r2SCAN+rVV10 gives the reaction N-H* + Ru(EtCp)(dmpd) → N-Ru(EtCp)* + Hdmpd (Ru(EtCp)(dmpd) = (2,4-dimethylpentadienyl)(ethylcyclopentadienyl)ruthenium) on AlN(0001) with 75% of the surface Al atoms bearing NH₂ and 25% bearing NH₃ (slab cell with a surface area of 1.00 nm²) (remark: the polar slab has an unscreened field) a length of the Ru-N bond created by the reaction, measured in the product of 2.20 Å.